With GAM, we obtain for NbHfCN in R3m a V/N of 11.5 Å³ per atom.
With r²SCAN, we obtain for PdAuIn4 in P4/mmm a V/N of 22.6 Å³ per atom.
Calculations on Cu2ZrGe in P63/mmc with r²SCAN yield a V/N of 15.1 Å³ per atom.
Calculations on TiHf3CN3 in P4mm with PBEsol yield a V/N of 11.2 Å³ per atom.